Calculated properties

1. GdCsSeS in P2/c, superlattice, 2/2 stacking: hybrid DFT (HSE06) theoretical energy gap 2.49 eV
2. GaNiPt2 in I4/mmm: HSE03 net magnetic moment μ 0.37 Bohr magnetons per atom
3. Zr8FeNiCo2 in P422, 1 + 1 superlattice: DFT (LDA) density of states within about 0.4 eV of the Fermi energy 1.187 states/eV per atom
4. ordered HfSnS3.5Te0.5 in Cm: r2SCAN+D3(BJ) average distance d_avg from Sn to the 6 nearest atoms 2.611 Å
5. In2Cd2AgNaS6 in Pc, superlattice, 2/2 stacking: LAK (remark: doubtful: it includes the strain energy of another functional's geometry) E_f -0.93 eV/atom
6. Hf3Zr3MnInBi in P-6, 1 + 1 superlattice: WC (remark: doubtful: it includes the strain energy of another functional's geometry) E_f -0.22 eV/atom
7. CdSiN2 in I-42d: DFT (r2SCAN) volume 11.8 A^3/atom
8. VErS4 in I41/amd: r2SCAN0 largest local magnetic moment (spin contribution) 2.952 Bohr magnetons